First-principles data

* Zn at the Σ5 (310)[001] symmetric tilt grain boundary in bcc W, replacing W, 6.3 solute atoms per nm²: PBEsol + Landauer transport (remark: the same calculation in r2SCAN missed its lab check on pure metals' clean boundaries; the solute changed the boundary's structure; may not be converged) solute contribution to the specific grain boundary resistance 0.7 fΩ m², specific resistance 1.73 fΩ m², mean reflection coefficient for electrons 62.2 %, Landauer conductance per unit cross-sectional area 0.3595 ×10¹⁵ S/m²
* α-cristobalite SiO2(101) with 2.4 OSiMe3 and 2.4 OH per nm², C atom (in a molecule with no bond to the surface; bonded to H, C and N; one of 2 alike) of intact adsorbed 1,3-dimethylimidazol-2-ylidene, coverage 0.61 per nm²: r²SCAN on r²SCAN+rVV10 geometries (remark: one of several forms of this termination) Q_Bader of C (ground state) 0.31 e, final-state partial charge on C from Bader analysis, including the charge of the core hole -0.78 e, Bader electrons gained by the adsorbate upon core-hole creation (overestimates the charge transfer) 0.11
* rearranged bare monoclinic ZrO2(001) after adsorption of 5.6 HF/nm², removal of one surface atom as ZrF4(g), simulation cell with a 1.07 nm² cross-section parallel to the surface: rev-vdW-DF2//r²SCAN+rVV10 (remark: not checked against measurements; a rebuilt layer, which a real surface needn't reach; an upper bound) E_rem, lowest value among the sites found, any ligands sourced from the surface 4.24 eV
* Mo-doped ZnO (P63mc, 1.39% of Zn sites substituted, 5.9×10²⁰ cm⁻³), neutral dopant in a 3m configuration, repeated periodically, cell clamped at the dopant-free r2SCAN lattice, SO coupling ignored: r²SCAN (remark: the same calculation in HSE06 missed its lab check) c-axis optical effective mass of the undoped host at the same electron density in the rigid-band approximation 0.457 m₀, optical mass tensor component normal to c for undoped host bands rigidly filled to the same electron density 0.477 m₀
* SiC (F-43m), substitutional Cu on the Si site at the Si-core 90° Shockley partial, Burgers vector 1/6⟨112⟩, line along ⟨110⟩, glide plane (111), core structure: glide set, with the double-period reconstruction, one defect per 12.3 Å of line: r²SCAN (remark: this method missed its lab check in Si) binding energy to the dislocation in charge state 0 (positive = attractive) 2.74 eV, binding energy to the dislocation in charge state +1 (positive = attractive) 3.33 eV, binding energy to the dislocation in charge state -1 (positive = attractive) 2.46 eV
* Ti (P63/mmc), unsupported (0001) film with a thickness of 3.94 nm, made, number of atomic layers N = 17: RPBE on rescaled r²SCAN geometries (remark: functionals differ widely on its moments) electronic density of states at the Fermi energy, N(E_F) 1.02 states/(eV atom)
* amorphous Y2O3, reaction Y-O + NH3 → Y-NH2 + H-O of one molecule with one Y-O bond, at one 2.44 Å bond picked as typical, with the attacked Y bonded to 6 O, and the leaving O to 4 Y at angles of 100°, 106° and 142° to the bond, at the transition state: r²SCAN+rVV10 (remark: a learned potential made the glass; other bonds change too; the attacked bond doesn't fully break) atoms-in-molecules (AIM) charge on the Y undergoing attack 2.18 e, AIM charge on the departing oxygen atom -1.41 e, Bader charge on the N atom of the molecule -1.52 e, partial charge (Bader) on the transferred H 0.49 e
* bare Co(0001), band of the C-N stretch of NH bonded to C and two Co (one mode per cell) at the reacting site after the step aniline → NHPh* + H* (aniline dissociates at a bond to H), 0.8 nm² cell: rev-vdW-DF2 (remark: such values missed their lab check in r2SCAN+rVV10; the product may have lower forms) harmonic frequency ω 1188 cm-1
* bare AlN(10-10), Al atom (in C4H10AlO; bonded to O and C, and to 2 N of the surface) of reacted AlMe2(OiPr) (split into C4H10AlO (on Al and N) and CH3 (on Al)), coverage 0.59 per nm²: PBEsol ΔSCF on r²SCAN+rVV10 geometries (remark: its lab check passed, but had no case like this; other products may be lower) Al 2p3/2 BE shift from the substrate signal 1.35 eV
* breaking of the Si–N bond in the SiCN model compound Si(CH3)(NH2)2-NHSiH3 by HF combined with HCl under aqueous conditions, associative mechanism, 3 additional explicit waters, preformed etchant complex at 1 mol/L: PBE0-D3(BJ)/SMD//B3LYP-D4 (remark: this method missed its lab check; probably overstates the barrier, as another protonated group would leave first; ωB97M-V's Si-N barriers are far below those from measured etch rates) Gibbs free energy barrier at 25 °C (largest rise from the reactants or any preceding minimum) 48.3 kJ mol⁻¹, log₁₀(k_TST/s⁻¹) per bond (25 °C, [preassociated etchant] = 1 M) 4.3
* Ta4N5 (I4/m), Cd_N, energetically preferred site among the inequivalent ones: r²SCAN (remark: not checked against measurements) defect formation energy of dissolved Cd, chemical potentials set by bulk Cd and N2 5.75 eV
* wurtzite BeO, B_Be-Vac_Be pair, charge -1, atom: O with 1 B at 1.42 Å and 2 Be at 1.62 Å, 1.4 Å from the defect: r²SCAN ΔSCF (remark: such values missed their lab check) ΔE_B(O 1s) relative to the perfect crystal -0.67 eV, initial-state contribution to the O 1s core-level shift relative to the perfect crystal -0.82 eV, final-state contribution to the O 1s core-level shift relative to the perfect crystal 0.15 eV
* bare Mo(110), one impact of a neutral 50 eV Ar atom, incident along the normal, on a line that passes 0.87 Å from Mo at the top and 0.84 Å from Mo 2.1 Å below the top, slab at 0 K, at the moment of the greatest force on the projectile: RPBE on r²SCAN geometries (remark: not checked against measurements; one trajectory, not a mean) potential energy with respect to the substrate at rest and the projectile at infinite separation 25.90 eV
* the reaction MoI* + H* → Mo* + HI* on Si-terminated Mo5Si3(110): rev-vdW-DF2 (remark: this method puts whole depositions too far uphill) surface reaction energy ΔE, each adsorbate in its own cell 2.60 eV
* Al2Au (Fm-3m), indium diffusing by the vacancy mechanism, replacing aluminum, with an aluminum-site vacancy as its partner: optB86b-vdW on r²SCAN geometries (remark: not checked against measurements) binding energy of the solute–vacancy pair (positive values mean binding) 0.17 eV
* the gas-phase dissociative ionization e⁻ + NbF4Cl → NbF3Cl + F⁺ + 2 e⁻: CCSD(T)//ωB97X-D3(BJ) (remark: not checked against measurements) 0 K thermochemical threshold energy 22.47 eV
* amorphous In-Zn oxide (In:Zn = 1:2), Zn atom (neighbours O at 1.84, 1.92 and 1.93 Å; nearest metal Zn at 2.79 Å; 2.15 Å from the defect) at an O vacancy (charge +2; the missing O was bonded to 2 In and 2 Zn; nearest metals Zn at 2.2 Å, In at 2.5 Å, Zn at 2.6 Å, In at 2.6 Å and Zn at 3.3 Å): HSE06 ΔSCF on r²SCAN geometries (remark: not checked against measurements; a learned potential made the glass; without the cell's charged background, about 0.2 eV higher per unit of positive charge) Zn 2p core-level binding energy shift relative to the Zn average in the defect-free film 0.93 eV
* amorphous Ga-Zn-O with Ga:Zn = 1:1, O atom (of a hydroxyl; neighbours Zn at 1.96 Å (which has 4 O), Zn at 2.04 Å (4 O), Zn at 2.12 Å (4 O); H at 0.979 Å; 0.98 Å from the defect) at interstitial H (charge +1; as a hydroxyl; nearest metals Zn at 2.4 Å, Zn at 2.4 Å, Zn at 2.6 Å, Ga at 2.7 Å and Zn at 2.7 Å): r²SCAN with a full core hole (remark: such values missed their lab check; a learned potential made the glass; includes a lasting rearrangement of the glass) O K-edge XAS onset shift vs. the same atom in the defect-free structure 1.69 eV, shift in the center of gravity of the O K-edge absorption relative to the same atom without the defect 1.19 eV
* amorphous In-Zn-O with In:Zn = 5:1, In atom (bonded to 6 O at 2.08 to 2.32 Å), defect-free quenched configuration #5: LAK on r²SCAN geometries (remark: such values missed their lab check, which had only other elements; a learned potential made the glass) ¹¹⁵In NMR quadrupolar coupling parameter C_Q 198 MHz
* Ca/Sn co-substituted wurtzite AlN with cation-site fractions of 8.33% Ca and 8.33% Sn, stress-free, one Al40Ca4Sn4N48 SQS, homogeneous ferroelectric reversal along the path through the layered-hexagonal nonpolar reference: r²SCAN (remark: the same calculation in r2SCAN+rVV10 missed its lab check; real films switch at far lower fields) E_c,int from the path's maximum slope, forward direction 30.0 MV/cm, E_c (intrinsic, max. path slope, backward) 28.6 MV/cm
* atomic nitrogen adsorbed on the Si–Ti-terminated (210) surface of TiSi, axes b < c < a, 1.0 N atoms/nm², most stable site: BEEF-vdW on rescaled rev-vdW-DF2 geometries (remark: the same calculation in rev-vdW-DF2 missed its lab check on pure metals) adsorption energy of N relative to gas-phase NH3 − 3/2 H2 (negative = exothermic) -0.23 eV
* amorphous oxide with a metal composition of In:Ga:Zn = 2:1:3, Zn atom (neighbours O at 1.91, 1.96, 2.02 and 2.11 Å; nearest metal Zn at 2.77 Å; 2.35 Å from the defect) at interstitial H (charge +1; as a hydroxyl; nearest metals Zn at 2.2 Å, Zn at 2.4 Å, Zn at 2.4 Å, Zn at 2.5 Å and Zn at 3.2 Å): HSE06 on r²SCAN geometries (remark: such values missed their lab check; a learned potential made the glass; includes a lasting rearrangement of the glass) ⁶⁷Zn quadrupole coupling constant (C_Q) -25.9 MHz, η_Q 0.49
* GaP, O_P-Zn_Ga pair, charge -1, spin 1/2, about Cs symmetry, nucleus: Zn with 1 O at 2.12 Å and 3 P at 2.38 to 2.40 Å, part of the defect, 3.61 Å from the atom with the most spin: DD-PBE0 on HSE06 geometries (remark: this charge is never the stable one; rough, as it's sensitive to the k-mesh; the isotropic part lacks core polarization) a_iso(⁶⁷Zn) 3.07 MHz, axial component (A∥ − A_iso)/2 of the ⁶⁷Zn hyperfine tensor 0.90 MHz
* bare Ta(110) surface, ordered monolayer of the phosphonic acid C6H2F5O3P (R-PO(OH)2 → RPO3H* + ½ H2, R = pentafluorophenyl), surface density 3.72 molecules per nm², 2 in each cell: r²SCAN+rVV10 on rev-vdW-DF2 geometries (remark: this kind of calculation missed its lab check; such changes were mostly too negative) coating-induced work function change -1.26 eV